First-principles data

## the product complex of the gas-phase ligand exchange Sn(N(CH3)2)4 + BH3 → SnH(N(CH3)2)3 + BH2N(CH3)2, singlet
ωB97X-D3(BJ) results
B-N distance (bond that the reaction forms): 1.57 Å
B-N Mayer bond order (bond that the reaction forms): 0.82

## intermediate of the gas-phase ligand exchange Hf(N(CH3)2)4 + BCl3 → Hf(N(CH3)2)3Cl + BCl2N(CH3)2, singlet, with both the old and the new bonds
ωB97X-D3(BJ) results
B-N distance (bond that the reaction forms): 1.53 Å
B-N Mayer bond order (bond that the reaction forms): 0.96